Crystal, Space group, Case, Theory, Remark, Result, observed
ordered Ga0.5Al1.5O3, R3, F at an interstitial site, "r2SCAN, against HSE06's band edges", -, donor level below the CBM 4.17 eV; deepest defect level measured from the nearest band edge 2.66 eV; acceptor ionization energy 2.66 eV, -
GdBi3O6, Ia-3, -, DFT (r2SCAN), the magnetic order is undecided, total magnetic moment per atom 0.70 μB/atom, -
Ir3O7, P42/mnm, -, DFT (r2SCAN), -, calculated density 10.40 g/cm^3; formation energy ΔE_cp relative to the most competing phases 46 meV per atom; atomization energy per atom 4.94 eV/atom; Fermi-level density of states 0.51 per eV per atom, -
KAg23Ni7InF48, P1, -, r2SCAN+U, -, site magnetic moment (max.) 1.68 μ_B; μ_0M 0.07 T; absolute spin polarisation at the Fermi level 100 %; FM stabilisation energy against the most favourable competing order -56 meV per magnetic atom, -
Ni3Pd2Ga10, R-3m, "(01-12) face, spin-paired calculation", DFT (r2SCAN), -, work function φ 4.32 eV, -
Bi8Al2CrSi9O36, Pm, -, G0W0 with spin-orbit coupling, -, calculated band gap E_g 4.03 eV, -
Ca7H12Cl2, P-6, -, DFT (r2SCAN), -, B_0 49 GPa, -
ZnI2 (zinc iodide), Ibam, Zn-site Li, the study of a defect in HSE06 (on r2SCAN+rVV10's structures), -, defect acceptor ionization energy E_A − E_V calculated with HSE06 0.70 eV; ionisation energy of the defect's deepest level with respect to the nearer band edge (HSE06) 0.70 eV, -
ZnTaNbO6, P21212, -, hybrid DFT (HSE06), -, calculated min. direct gap 5.12 eV, -
Ba2ZnO2F2, Cmce, -, DFT (r2SCAN), -, calculated density 5.92 g/cm^3; formation energy ΔE_cp relative to the most competing phases 66 meV per atom; atomization energy per atom 4.88 eV/atom, -
Mo3C2, Pnma, -, DFT (r2SCAN), -, heat of formation -0.01 eV/atom, "Mo3C2 (phase not stated): formation enthalpy = -64 kJ/mol, or -0.133 eV/atom"
Hf2AlN MAX phase, P63/mmc, (10-10) surface, DFT (r2SCAN), -, H2O adsorption energy ΔE_ads in the molecular state from r2SCAN -0.86 eV, -
MgPH, P4/nmm, -, DFT (r2SCAN), -, V/N 18.7 Å³/atom, -
Ta3InC2, P63/mmc, -, r2SCAN+rVV10, -, V/N 13.9 Å³/atom, -
BaGdO2, R-3m, (11-26) face, DFT (r2SCAN), -, γ_surf 0.56 J/m², -
D023 MnPd3, -, (114) face, DFT (r2SCAN), -, work function φ 4.76 eV, -
ZnSnAsP, I212121, -, r2SCAN+rVV10, -, heat of formation -0.25 eV/atom, -
SrRuO4, I41/a, -, "r2SCAN, for its lowest face", -, surface energy γ 0.44 J/m²; surface ionization energy 5.36 eV, -
orthorhombic yttrium tungstate, -, -, DFT (r2SCAN), -, calculated density 4.27 g/cm^3; formation energy ΔE_cp relative to the most competing phases 17 meV per atom; atomization energy per atom 6.74 eV/atom, density = 4.4 g/cm³
LiAlSi2O6, C2/c, -, DFT (r2SCAN), -, calculated density 3.17 g/cm^3; formation energy ΔE_cp relative to the most competing phases 7 meV per atom; atomization energy per atom 6.18 eV/atom, density = 3.2 g/cm³ (α-spodumene)
Sc2Zr2Ge3Se, Cmcm, -, DFT (r2SCAN), -, calculated density 6.13 g/cm^3; atomization energy per atom 5.32 eV/atom; Fermi-level density of states 0.472 per eV per atom, -
Na2BaCuGaSi3, Pmn21, "temperature: 300, carriers: electrons, doping: 19", DFT (r2SCAN), -, "electron drift mobility along the second-best axis at T = 300 K from AMSET 54 cm²/(V s); polar optical phonon (POP) fraction of intrinsic electron scattering at 300 K 97 %; polar optical phonon scattering rate of electrons in the pure crystal at 300 K 55.5 per ps; AMSET carrier mobility at an n-type doping level of 10¹⁹ cm⁻³ and T = 300 K 81 cm²/(V s); AMSET n-type conductivity at 300 K for n = 10¹⁹ cm⁻³ 129 S/cm; peak n-type thermoelectric power factor S²σ at 300 K along the most favorable axis, from AMSET 103.5 μW/(cm K²)", -
Hf26N35, C2/m, H at an interstitial site, DFT (r2SCAN), -, H–host binding energy for a single guest atom 1.92 eV; excess volume of the cell with one added H atom over the pristine cell 1.9 Å³; total magnetic moment of the cell with one extra H atom relative to the pristine cell 0.00 μ_B, -
scheelite-type yttrium arsenate, -, -, DFT (r2SCAN), -, total magnetic moment per atom 0.00 μB/atom, -